| formula | space group | method | result |
|---|---|---|---|
| monoclinic CaZnHf₂N₄ | C2/m | r2SCAN | volumetric mass density 8.45 g/cc; energy relative to competing phases 44 meV per atom; atomization energy per atom 5.88 eV/atom |
| orthorhombic W₃Ni | Cmmm | r2SCAN | volumetric mass density 17.36 g/cc; energy relative to competing phases 127 meV per atom; atomization energy per atom 7.03 eV/atom; N(EF) 0.66 per eV per atom |
| monoclinic ThCu₅Sb₃ | P2₁/m | r2SCAN+rVV10 | volumetric mass density 8.68 g/cc; energy relative to competing phases 104 meV per atom; atomization energy per atom 4.15 eV/atom; N(EF) 0.26 per eV per atom |
| monoclinic SrSnC | P2₁/c | r2SCAN | volumetric mass density 4.39 g/cc; energy relative to competing phases 55 meV per atom; atomization energy per atom 4.70 eV/atom; N(EF) 0.26 per eV per atom |
| trigonal MgAlSb | P-3m1 | r2SCAN+rVV10 | volumetric mass density 3.86 g/cc; energy relative to competing phases 61 meV per atom; atomization energy per atom 3.05 eV/atom; N(EF) 0.13 per eV per atom |
| monoclinic ZnHfO₃ | P2₁ | r2SCAN | volumetric mass density 8.36 g/cc; energy relative to competing phases 43 meV per atom; atomization energy per atom 6.16 eV/atom |
| orthorhombic Ti₂VSiP₅ | Pnma | r2SCAN+rVV10 | volumetric mass density 4.44 g/cc; energy relative to competing phases 58 meV per atom; atomization energy per atom 4.95 eV/atom; N(EF) 0.22 per eV per atom |
| MgGeBi2 | R-3m | r2SCAN+rVV10 | volumetric mass density 7.30 g/cc; energy relative to competing phases 94 meV per atom; atomization energy per atom 2.78 eV/atom; N(EF) 0.25 per eV per atom |